First-principles data

- galena (lead sulphide) (#225), +2.4% strain along the [001] axis, no transverse cell relaxation: r2SCAN strain energy 6.110 meV atom⁻¹, uniaxial stress (+ tensile, − compressive) 2.979 GPa
- ordered Ge0.25Si0.75 (#156), -0.8% [0001] uniaxial strain: Tersoff (force field) strain energy 0.688 meV atom⁻¹, uniaxial stress (+ tensile, − compressive) -1.334 GPa
- wurtzite beryllium telluride, (0001)-plane biaxial strain: -2.25%: GFN1-xTB (tight binding) strain energy 15.07 meV atom⁻¹, average in-plane normal stress (+ tensile, − compressive) -5.200 GPa
- 3R-molybdenum(IV) selenide, -3% biaxial (0001) strain at constant perpendicular cell length: LDA strain energy 29.04 meV atom⁻¹, average in-plane normal stress (+ tensile, − compressive) -8.370 GPa
- ordered In0.625Ga0.375Te (#5), (100)-plane biaxial strain: +0.8%: PET-OMAD-S (machine-learned potential) strain energy 0.688 meV atom⁻¹, average in-plane normal stress (+ tensile, − compressive) 0.446 GPa
- ordered Sr2Hg0.5Cd0.5Ge (#166), (11-20)-plane biaxial strain: -3%: PBEsol strain energy 14.80 meV atom⁻¹, average in-plane normal stress (+ tensile, − compressive) -2.865 GPa
- zinc indium aluminum oxide (Zn3InAlO6) (#160), (0001)-plane biaxial strain: +0.5%: PET-OMat-S (machine-learned potential) strain energy 0.472 meV atom⁻¹, average in-plane normal stress (+ tensile, − compressive) 1.219 GPa
- Co3Ge2S2 (#166), +2.4% [0001] uniaxial strain: PET-OMat-S (machine-learned potential) strain energy 4.119 meV atom⁻¹, uniaxial stress (+ tensile, − compressive) 3.877 GPa
- ordered Sn0.5Si0.5O2 (#109), (001)-plane biaxial strain: +1.2%: MACE-MPA-0 (machine-learned potential) strain energy 2.604 meV atom⁻¹, average in-plane normal stress (+ tensile, − compressive) 3.260 GPa
- GaAl3N4 (Cm), -0.75% biaxial strain in the (001) plane: MACE-MPA-0+D3(BJ) (machine-learned potential) strain energy 1.301 meV atom⁻¹, average in-plane normal stress (+ tensile, − compressive) -2.623 GPa
- HfTi6N7 (C2/m), -1.6% uniaxial strain along [001]: SevenNet-0 (machine-learned potential) strain energy 1.787 meV atom⁻¹, uniaxial stress (+ tensile, − compressive) -3.569 GPa
- ruthenium cobalt nickel silicide (RuCoNi2Si8) (#166), (11-20)-plane biaxial strain: +3.6%: MACE-MPA-0 (machine-learned potential) strain energy 19.57 meV atom⁻¹, average in-plane normal stress (+ tensile, − compressive) 6.064 GPa